Crystal	Symmetry	Theory	ΔEf [eV/atom]
FeCoAl2As2	R-3m	PBE	-0.28